Simulation summary

* disordered RuO<sub>2</sub> on Ru(0001) with an OH density of 3.8 nm⁻² (ruthenium native-oxide model), reaction O-H* + MoO2Br2 → O-MoOBr2(OH)*, 1.57 nm² supercell, gas pressure 10 Pa: transition-state theory on optB88-vdW//r2SCAN+rVV10 (remark: r2SCAN+rVV10 missed its lab check on sticking probabilities; a structure isn't fully relaxed; includes a change of the surface's moments; its electronic state is in doubt; one patch of a glass that a learned potential made; other bonds change too; the adsorbed molecule has a nearly broken bond; with estimated vibrations) log10 of the surface reaction rate constant relative to the adsorbed state, k in s⁻¹, T = 250 °C 4.5
* amorphous MoO3 with 4.1 OH per nm² (a model of molybdenum's native oxide), carrying the product of Ru(PhEt)(Et-chd) → Ru(PhEt)* + Et-chd, reaction Ru(PhEt)* + H2 → RuH(PhEt·H)*, in-plane cell area 1.46 nm²: r2SCAN+rVV10 (remark: not checked against measurements; a lower path may exist; a structure isn't fully relaxed; an approximate top, which may be no true saddle; includes a rearrangement of the surface; its electronic state is in doubt; one patch of a glass that a learned potential made; the precursor's own reaction is doubtful) energy barrier with respect to the adsorbed state 1.30 eV
* bare copper(111), reaction [C8H20NSi]* + Ru(EtCp)2 → EtCp* + [C8H20NSi]Ru(EtCp)* (Ru(EtCp)2 = bis(ethylcyclopentadienyl)ruthenium) at a full inhibitor layer of butyl(dimethylamino)dimethylsilane (bound by SiMe2(nBu)(NMe2) → SiC8H20N* + ½ H2; 1.3 per nm²), less one molecule per cell,, in-plane cell area 1.48 nm²: optB88-vdW//r2SCAN+rVV10 (remark: not checked against measurements; from a constrained structure, not a true saddle) transition-state energy relative to the separated reactants 3.38 eV, energy barrier with respect to the adsorbed state 4.61 eV
* bare ruthenium(0001), reaction HfCl4 → HfCl3* + Cl* at a full inhibitor layer of (dimethylamino)dimethyl(3,3,3-trifluoropropyl)silane (bound by SiMe2(C2H4CF3)(NMe2) → SiC7H15NF3* + ½ H2; 1.9 per nm²), less one molecule per cell,, in-plane cell area 1.57 nm²: optB88-vdW//r2SCAN+rVV10 (remark: not checked against measurements; the inhibitors move aside, over an unknown barrier) reaction energy from the separated reactants to the adsorbed products -2.66 eV
* bare tungsten(110), reaction WF6 → WF5* + F* at a full inhibitor layer of aniline (bound by aniline → C6H6N* + ½ H2; 2.7 per nm²), 1.48 nm² supercell, gas pressure 10 Pa: transition-state theory on r2SCAN+rVV10 (remark: not checked against measurements; from a constrained structure, not a true saddle; the adsorbed precursor is ionized, so this holds only at about one per cell; the inhibitors move aside, over an unknown barrier; the top may be a constrained point on the way into the layer; with estimated vibrations) log10(A / s⁻¹) for the reaction from the adsorbed state at 400 °C 12.2, log10 of the surface reaction rate constant relative to the adsorbed state, k in s⁻¹, T = 400 °C 9.6
* amorphous WO3 with 4.1 OH per nm² (a model of tungsten's native oxide), carrying the product of O-H* + Mo(cht)(CO)3 → O-Mo(CO)3(cht·H)*, reaction Mo(CO)3(cht·H)* + H2 → MoH(CO)3* + cht·H2, 1.46 nm² cell: r2SCAN+rVV10 (remark: not checked against measurements; one patch of a glass that a learned potential made; the precursor's own reaction is doubtful) E(separated products) − E(separated reactants), with the surface annealed 0.32 eV
* bare amorphous Al<sub>2</sub>O<sub>3</sub> surface, reaction Ru(EtCp)2 → Ru(EtCp)* + EtCp* (Ru(EtCp)2 = bis(ethylcyclopentadienyl)ruthenium) at a full inhibitor layer of aniline (bound by aniline → C6H6N* + H*; 2.7 per nm²), less one molecule per cell,, in-plane cell area 1.11 nm²: r2SCAN+rVV10 (remark: not checked against measurements; an unconfirmed saddle; one patch of a glass that a learned potential made) transition-state energy relative to the separated reactants 2.94 eV, transition-state energy difference between the inhibited and uninhibited surfaces (inhibited − uninhibited, each at its best site) 2.32 eV
* methylated amorphous SiO2 (a model of SiOCH), with 2.8 Si-CH3 and 1.4 OH per nm², bis(1-dimethylamino-2-propoxo)nickel adsorbed on a full inhibitor layer of (dimethylamino)trimethylsilane (bound by SiMe3(NMe2) + H* → SiC3H9* + C2H7N; 0.7 per nm²), 1.45 nm² cell: transition-state theory on rev-vdW-DF2//r2SCAN+rVV10 (remark: not checked against measurements; one patch of a glass that a learned potential made; the slab may have a lower form; with estimated vibrations) Arrhenius activation energy of molecular desorption at 250 °C 0.68 eV, log10 of the first-order rate constant for molecular desorption in s⁻¹ at 150 °C 10.9, log10 of the first-order rate constant for molecular desorption in s⁻¹ at 250 °C 12.5
* amorphous HfO<sub>2</sub> surface bearing 6.7 OH groups per nm², tetrakis(dimethylamido)hafnium adsorbed on a full inhibitor layer of 1-octanethiol (bound by OctSH + OH* → C8H17S* + H2O; 4.2 per nm²), 1.19 nm² supercell, gas pressure 10 Pa: transition-state theory on rev-vdW-DF2//r2SCAN+rVV10 (remark: not checked against measurements; one patch of a glass that a learned potential made; with estimated vibrations) log10 of the equilibrium site occupancy (fraction of sites) by the intact molecule at 250 °C, neglecting reactions -10.5
* clean distorted cubic-phase TaN(100), reaction Ta(NMe2)5 → Ta(NMe2)4* + NMe2* (Ta(NMe2)5 = pentakis(dimethylamido)tantalum) at a full inhibitor layer of bis(dimethylamino)dimethylsilane (bound by SiMe2(NMe2)2 → SiC4H12N* + C2H6N*; 1.3 per nm²), 1.54 nm² supercell, gas pressure 10 Pa: transition-state theory on optB88-vdW//r2SCAN+rVV10 (remark: not checked against measurements; from a constrained structure, not a true saddle; its electronic state is in doubt; the ideal slab's distortion is peculiar to this cell; with estimated vibrations) Arrhenius activation energy at 250 °C, relative to the adsorbed state 1.54 eV, log10 of the surface reaction rate constant relative to the adsorbed state, k in s⁻¹, T = 250 °C -4.6, log10 of the forward rate per site in s⁻¹ at 250 °C, ignoring the reverse reaction -10.7
* β-Si3N4(0001) with 6.0 OH and 6.0 NH per nm², carrying the product of Ru(chd)(CO)3 → Ru(chd)(CO)2* + CO, reaction Ru(chd)(CO)2* + H2 → RuH(CO)2(chd·H)* (and then RuC8H10O2 leaves to the gas), in-plane cell area 1.50 nm²: r2SCAN+rVV10 (remark: not checked against measurements; the reference surface relaxed to a lower form; the slab has a lower form) reaction energy from the separated reactants to the adsorbed products -0.58 eV, reaction energy from the separated reactants to the separated products 0.21 eV, energy cost of desorbing the volatile by-product 0.79 eV
* wurtzite CoO(0001) with 5.7 bridging OH per nm² (a model of cobalt's native oxide), reaction C3H9Si* + H2O → C3H10OSi + H* at a full inhibitor layer of (dimethylamino)trimethylsilane (bound by SiMe3(NMe2) + H* → SiC3H9* + C2H7N; 2.8 per nm²), 1.40 nm² cell: HSE06-D3(BJ)//r2SCAN+rVV10 (remark: r2SCAN+rVV10 missed its lab check on layers' densities and losses; a higher saddle may lie on the way; a lower path may exist; the saddle covers only part of the step) transition-state energy relative to the separated reactants 0.87 eV
* Si0.5Ge0.5(100)-(2×1), with one H on each dimer atom, reaction Si-H* + HfCp(NMe2)3 → Si-Hf(C5H5)(NMe2)2* + HNMe2 (HfCp(NMe2)3 = (cyclopentadienyl)tris(dimethylamido)hafnium), 1.22 nm² cell: r2SCAN+rVV10 (remark: one random arrangement of the alloy) d_Hf-Si (new bond, product state) 2.81 angstrom
* clean Co(0001) compared with amorphous SiO<sub>2</sub> with an OH density of 4.1 nm⁻², initial uptake of tricarbonyl(1,3-cyclohexadiene)ruthenium with no inhibitor, precursor partial pressure 10 Pa: transition-state theory on optB88-vdW//r2SCAN+rVV10 (no better than guessing on published processes) (remark: r2SCAN+rVV10 missed its lab check on sticking probabilities; first steps on ideal surfaces, not a film's selectivity; one patch of a glass that a learned potential made; the limits are for a further step that takes 1 s or no time; the slab has a lower form; this approach missed its lab check on selectivity; uptake on Co(0001) may be too high; uptake on SiO2 may be too low) lower limit of log10 of the uptake-rate ratio Co(0001)/SiO<sub>2</sub> at 150 °C 1.5, lower limit of log10 of the uptake-rate ratio Co(0001)/SiO<sub>2</sub> at 250 °C 2.3, lower limit of log10 of the uptake-rate ratio Co(0001)/SiO<sub>2</sub> at 350 °C 2.8, upper estimate of log10 of the uptake rate on Co(0001) relative to SiO<sub>2</sub> at 150 °C 10.0, upper estimate of log10 of the uptake rate on Co(0001) relative to SiO<sub>2</sub> at 250 °C 10.7, upper estimate of log10 of the uptake rate on Co(0001) relative to SiO<sub>2</sub> at 350 °C 9.7
* rutile SnO<sub>2</sub>(110) terminated by 4.7 terminal and 4.7 bridging OH groups per nm², reaction O-H* + MoO2Cl2 → O-MoO2Cl* + HCl at a full inhibitor layer of (dimethylamino)trimethylsilane (bound by SiMe3(NMe2) + H* → SiC3H9* + C2H7N; 2.3 per nm²), less one molecule per cell,, 1.29 nm² supercell, gas pressure 10 Pa: transition-state theory on HSE06-D3(BJ)//r2SCAN+rVV10 (remark: not checked against measurements; sensitive to the slab's thickness; with estimated vibrations) log10 of the site-normalised net rate (s⁻¹) at 250 °C, parallel reactions not considered 3.5, log10 of the site-normalised net rate (s⁻¹) at 400 °C, parallel reactions not considered 2.7, log10 of the site-normalised net rate (s⁻¹) at 550 °C, parallel reactions not considered 2.2
* TiN(111), with a full layer of O in the places of the next N, and H on one O in three, carrying the product of O-H* + Mo(NMe2)4 → O-Mo(NMe2)3* + HNMe2, reaction Mo(NMe2)3* + H2 → MoH(NMe2)2* + HNMe2, 0.93 nm² cell: RPBE//r2SCAN+rVV10 (remark: not checked against measurements; the precursor's own reaction is doubtful) energy barrier with respect to the adsorbed state 1.61 eV, transition-state energy relative to the separated reactants 1.65 eV, reaction energy from the separated reactants to the separated products -0.25 eV